compound, symmetry, theory, result
VCoAs, No. 129, PET-OMat-S (machine-learned potential), Hill shear modulus 33.35 GPa; E_VRH 92.45 GPa; elastic tensor component C11 136.7 GPa; elastic tensor component C12 117.8 GPa; elastic tensor component C13 122.0 GPa; elastic tensor component C33 293.6 GPa
K2TlPO4, No. 44, DFT-PBEsol, Hill shear modulus 15.84 GPa; E_VRH 41.07 GPa; Poisson's ratio (Voigt–Reuss–Hill average) 0.296; vL (polycrystal) 3.457 km/s; transverse acoustic velocity vT in polycrystalline form 1.861 km/s